Computed values

orthorhombic BaNa2O5Os (space group Immm, orthorhombic) | r2SCAN meta-GGA | absolute value of the nuclear quadrupole coupling constant of barium: 77.6 MHz | max. NQR freq. (Ba): 38.8 MHz
monoclinic CrF7La (space group P21/c, monoclinic) | r2SCAN+U | absolute value of the nuclear quadrupole coupling constant of chromium: 40.4 MHz | max. NQR freq. (Cr): 20.2 MHz
cubic Ca12GaZn6 (space group Im-3, cubic) | r2SCAN meta-GGA | absolute value of the nuclear quadrupole coupling constant of zinc: 12.0 MHz | max. NQR freq. (Zn): 3.24 MHz | electric field gradient (EFG) V_zz at gallium nuclei: 0.00 ×10²¹ V/m²
tetragonal AlCu2Zn (space group P4/mmm, tetragonal) | r2SCAN meta-GGA | absolute value of the nuclear quadrupole coupling constant of zinc: 0.121 MHz | max. NQR freq. (Zn): 0.036 MHz | electric field gradient (EFG) V_zz at aluminum nuclei: -0.19 ×10²¹ V/m² | quadrupole asymmetry parameter for aluminum: 0.00 | absolute value of the nuclear quadrupole coupling constant of aluminum: 0.683 MHz | max. NQR freq. (Al): 0.205 MHz
Y2NiAl4Ge2 (space group I4/mmm) | r2SCAN meta-GGA | absolute value of the nuclear quadrupole coupling constant of germanium: 11.4 MHz | max. NQR freq. (Ge): 1.90 MHz
monoclinic Mg2N6Nb3Zr (space group C2/m, monoclinic) | r2SCAN meta-GGA | absolute value of the nuclear quadrupole coupling constant of zirconium: 10.6 MHz | max. NQR freq. (Zr): 3.02 MHz
orthorhombic Ce2CoRu (space group Pmmn, orthorhombic) | r2SCAN meta-GGA | absolute value of the nuclear quadrupole coupling constant of ruthenium: 239 MHz | max. NQR freq. (Ru): 69.2 MHz
monoclinic CoO3Sr (space group C2/c, monoclinic) | r2SCAN+U | absolute value of the nuclear quadrupole coupling constant of cobalt: 139 MHz | max. NQR freq. (Co): 29.7 MHz
monoclinic In2SbTi8 (space group C2/m, monoclinic) | r2SCAN meta-GGA | absolute value of the nuclear quadrupole coupling constant of antimony: 57.7 MHz | max. NQR freq. (Sb): 16.0 MHz
tetragonal BRh4Y2Zn2 (space group I4/mmm, tetragonal) | r2SCAN meta-GGA | absolute value of the nuclear quadrupole coupling constant of zinc: 0.798 MHz | max. NQR freq. (Zn): 0.239 MHz | electric field gradient (EFG) V_zz at boron nuclei: 1.58 ×10²¹ V/m² | quadrupole asymmetry parameter for boron: 0.00 | absolute value of the nuclear quadrupole coupling constant of boron: 1.55 MHz | max. NQR freq. (B): 0.777 MHz
CsNi2S3 (space group P-3m1) | r2SCAN meta-GGA | absolute value of the nuclear quadrupole coupling constant of sulfur: 6.87 MHz | max. NQR freq. (S): 3.64 MHz
orthorhombic BaF4Zn (space group Cmc21, orthorhombic) | r2SCAN meta-GGA | absolute value of the nuclear quadrupole coupling constant of zinc: 10.6 MHz | max. NQR freq. (Zn): 3.03 MHz
monoclinic BiInMg2 (space group P21/m, monoclinic) | r2SCAN+rVV10 | absolute value of the nuclear quadrupole coupling constant of bismuth: 427 MHz | max. NQR freq. (Bi): 71.1 MHz
orthorhombic La2MnRh2 (space group Immm, orthorhombic) | r2SCAN meta-GGA | absolute value of the nuclear quadrupole coupling constant of manganese: 62.8 MHz | max. NQR freq. (Mn): 17.3 MHz | electric field gradient (EFG) V_zz at rhodium nuclei: 9.98 ×10²¹ V/m² | quadrupole asymmetry parameter for rhodium: 0.98
orthorhombic Ag2BaEu (space group Pmn21, orthorhombic) | r2SCAN meta-GGA | absolute value of the nuclear quadrupole coupling constant of europium: 151 MHz | max. NQR freq. (Eu): 43.5 MHz
hexagonal InLaPd2 (space group P63/mmc, hexagonal) | r2SCAN meta-GGA | absolute value of the nuclear quadrupole coupling constant of indium: 344 MHz | max. NQR freq. (In): 57.4 MHz
monoclinic AsBrCeO4 (space group C2/m, monoclinic) | r2SCAN meta-GGA | absolute value of the nuclear quadrupole coupling constant of bromine: 105 MHz | max. NQR freq. (Br): 53.2 MHz
hexagonal BLa3O9Te (space group P63, hexagonal) | r2SCAN meta-GGA | absolute value of the nuclear quadrupole coupling constant of boron: 2.62 MHz | max. NQR freq. (B): 1.31 MHz | electric field gradient (EFG) V_zz at tellurium nuclei: -1.59 ×10²¹ V/m² | quadrupole asymmetry parameter for tellurium: 0.00
Sr2TiPt4Ga3 (space group P-4m2) | r2SCAN meta-GGA | absolute value of the nuclear quadrupole coupling constant of titanium: 9.05 MHz | max. NQR freq. (Ti): 1.94 MHz
tetragonal AsBa2Pt4Sn3 (space group P-4m2, tetragonal) | r2SCAN meta-GGA | absolute value of the nuclear quadrupole coupling constant of arsenic: 71.9 MHz | max. NQR freq. (As): 36.0 MHz
tetragonal Al3Cu2Ni (space group P4/mmm, tetragonal) | r2SCAN meta-GGA | absolute value of the nuclear quadrupole coupling constant of copper: 3.03 MHz | max. NQR freq. (Cu): 1.52 MHz
monoclinic Gd2KNbO6 (space group C2/m, monoclinic) | r2SCAN meta-GGA | absolute value of the nuclear quadrupole coupling constant of niobium: 68.2 MHz | max. NQR freq. (Nb): 11.4 MHz
rhombohedral Al3Ge3Sr (space group R-3, rhombohedral) | r2SCAN meta-GGA | absolute value of the nuclear quadrupole coupling constant of aluminum: 0.886 MHz | max. NQR freq. (Al): 0.256 MHz | electric field gradient (EFG) V_zz at germanium nuclei: 4.34 ×10²¹ V/m² | quadrupole asymmetry parameter for germanium: 0.79 | absolute value of the nuclear quadrupole coupling constant of germanium: 20.6 MHz | max. NQR freq. (Ge): 3.24 MHz
orthorhombic BiO3Sc (space group Pcca, orthorhombic) | r2SCAN meta-GGA | absolute value of the nuclear quadrupole coupling constant of scandium: 14.7 MHz | max. NQR freq. (Sc): 3.14 MHz